Simulation summary

- Ru(EtCp)2 adsorbed on Al-terminated RuAl(100) precovered with 1.9 (EtCp) per nm², slab cell with a surface area of 1.61 nm²: rev-vdW-DF2 (remark: the layer has a lower arrangement that the search missed) net charge of the adsorbed species by Bader analysis -0.06 e, change in surface work function after adsorption -0.20 eV, largest harmonic frequency of the adsorbed species 3147 1/cm
- SiCl4 adsorbed on Si-terminated NiSi2(111) precovered with 7.8 CO per nm², 1.15 nm² cell: rev-vdW-DF2 (remark: an adsorbed state may be short-lived; the layer has a lower arrangement that the search missed; the layer is metastable) net charge of the adsorbed species by Bader analysis 0.02 e, change in surface work function after adsorption -0.17 eV, largest harmonic frequency of the adsorbed species 596 1/cm
- SiH2CH3* on Si-terminated C54-TiSi2(111) precovered by Ti* at 17.6 nm⁻², slab cell with a surface area of 1.36 nm²: rev-vdW-DF2 (remark: the program warned about an electronic state; an adsorbed state may be short-lived) net charge of the adsorbed species by Bader analysis -1.23 e, change in surface work function after adsorption -0.06 eV, largest harmonic frequency of the adsorbed species 3006 1/cm
- Mo(N(CH3)2)4 adsorbed on Mo(110) precovered with 9.1 CO per nm², slab cell with a surface area of 1.75 nm²: rev-vdW-DF2 net charge of the adsorbed species by Bader analysis 1.41 e, change in surface work function after adsorption -2.28 eV, largest harmonic frequency of the adsorbed species 3087 1/cm
- SiH3 adsorbed on Ru/Si-terminated CsCl-type RuSi(110) precovered with 8.2 Cl per nm², 0.97 nm² cell: rev-vdW-DF2 (remark: the surface itself rearranges; the layer has a lower arrangement that the search missed; the search may have missed a lower arrangement of the layer) net charge of the adsorbed species by Bader analysis 0.33 e, change in surface work function after adsorption -0.08 eV, largest harmonic frequency of the adsorbed species 2190 1/cm
- Ir(C2H4)2(C5H7O2) on Zn-precovered Ir(111) (15.5 Zn per nm²), 1.61 nm² cell, acac: acetylacetonate: rev-vdW-DF2 net charge of the adsorbed species by Bader analysis -0.07 e, change in surface work function after adsorption -0.45 eV, largest harmonic frequency of the adsorbed species 3102 1/cm
- HI adsorbed on Rh(111) precovered with 7.0 Cl per nm², 1.01 nm² cell: rev-vdW-DF2 (remark: an adsorbed state may be short-lived) net charge of the adsorbed species by Bader analysis 0.26 e, change in surface work function after adsorption -0.22 eV, largest harmonic frequency of the adsorbed species 1799 1/cm
- CH3CH(CH3)NC(CH3)N_ad on the NiAl(110) facet terminated by both Al and Ni in the presence of 12.8 preadsorbed aluminum atoms per nm², slab cell with a surface area of 0.94 nm²: rev-vdW-DF2 (remark: the surface itself rearranges) net charge of the adsorbed species by Bader analysis -1.79 e, change in surface work function after adsorption -1.24 eV, largest harmonic frequency of the adsorbed species 3042 1/cm
- RuO4 adsorbed on Ru(10-15) precovered with 8.9 NH per nm², 1.35 nm² cell: rev-vdW-DF2 (remark: the layer rearranges into a higher form than its reference, and a lower one may exist) net charge of the adsorbed species by Bader analysis -2.19 e, change in surface work function after adsorption 0.52 eV, largest harmonic frequency of the adsorbed species 576 1/cm
- GaMe3 adsorbed on fluorinated α-Al2O3(0001), with 5.1 terminal F and 5.1 bridging F per nm², coverage 0.73 per nm², intact: r2SCAN+rVV10 (remark: partly dissociated, with a bond stretched by over 18%; at best metastable, as a reacted form is lower in r2SCAN+rVV10; a bond of the surface opens) net charge of the adsorbed species by Bader partitioning 0.09 e, vacuum level shift upon adsorption -1.64 eV
- adsorbed SiH3N(CH3)2 on the Ni-terminated δ-phase Ni2Si(100) slab (lattice parameters b < a < c) with a preadsorbed CH2CHCH2 coverage of 2.9 nm⁻², slab cell with a surface area of 1.05 nm²: rev-vdW-DF2 (remark: the layer rearranges into a higher form than its reference, and a lower one may exist; it may split as it lands) net charge of the adsorbed species by Bader analysis -0.05 e, change in surface work function after adsorption -0.19 eV, largest harmonic frequency of the adsorbed species 3011 1/cm
- aniline adsorbed on Ge(111), with one Cl on each top Ge atom, coverage 0.80 × 10¹⁴ cm⁻², molecular state: r2SCAN+rVV10 net charge of the adsorbed species by Bader partitioning 0.07 e, vacuum level shift upon adsorption 0.10 eV
- SiHCl3 adsorbed on Si-terminated Mo3Si(110) precovered with 8.9 Cl per nm², 1.35 nm² cell: rev-vdW-DF2 net charge of the adsorbed species by Bader analysis 0.01 e, change in surface work function after adsorption 0.07 eV, largest harmonic frequency of the adsorbed species 2233 1/cm
- NO adsorbed on GaN(0001), with OH on three in four of the top Ga atoms and H2O on the rest, coverage 0.95 per nm², intact: r2SCAN+rVV10 (remark: the slab has an unscreened polarization field; the surface is metastable, as it has a lower form) net charge of the adsorbed species by Bader partitioning -0.02 e, vacuum level shift upon adsorption 0.00 eV, absolute Hirshfeld spin moment of the adsorbate 0.96 μ_B
- HCO on Al/Co-terminated CoAl(110) with 3.3 preadsorbed Al(CH3) per nm², slab cell with a surface area of 0.91 nm²: rev-vdW-DF2 net charge of the adsorbed species by Bader analysis -1.11 e, change in surface work function after adsorption -0.06 eV, largest harmonic frequency of the adsorbed species 2875 1/cm
- SiH(NMe2)3 adsorbed on bare MgO(100), coverage 0.71 × 10¹⁴ cm⁻², molecular state: r2SCAN+rVV10 net charge of the adsorbed species by Bader partitioning -0.12 e, vacuum level shift upon adsorption -0.56 eV
- adsorbed MoO2Br2 on the Si-terminated tetragonal-phase MoSi2(112) slab with a preadsorbed CH3 coverage of 6.5 nm⁻², slab cell with a surface area of 1.24 nm²: rev-vdW-DF2 (remark: the surface itself rearranges; the layer rearranges into a higher form than its reference, and a lower one may exist; it may split as it lands; the layer has a lower arrangement that the search missed; may include a further rebuilding of the surface) net charge of the adsorbed species by Bader analysis -3.31 e, change in surface work function after adsorption 0.64 eV, largest harmonic frequency of the adsorbed species 581 1/cm
- Si3H8 on Ni/Si-terminated NiSi(111) with 1.7 preadsorbed CH2CHCH2 per nm², slab cell with a surface area of 1.16 nm²: rev-vdW-DF2 net charge of the adsorbed species by Bader analysis -0.06 e, change in surface work function after adsorption 0.04 eV, largest harmonic frequency of the adsorbed species 2151 1/cm
- SiCl4 adsorbed on the O-precovered (12.1 nm⁻²), Si-terminated (112) surface of tetragonal WSi2, slab cell with a surface area of 1.24 nm²: rev-vdW-DF2 (remark: the surface itself rearranges; may include a further rebuilding of the surface) net charge of the adsorbed species by Bader analysis 0.02 e, change in surface work function after adsorption -0.24 eV, largest harmonic frequency of the adsorbed species 596 1/cm
- CF2 adsorbed on Pt(111), with a quarter layer of O in fcc hollows (2×2), coverage 0.94 per nm², intact: r2SCAN+rVV10 (remark: at best metastable, as a reacted form is lower in r2SCAN+rVV10; a bond of the surface opens) net charge of the adsorbed species by Bader partitioning 0.57 e, Φ(with adsorbate) − Φ(without adsorbate) 0.41 eV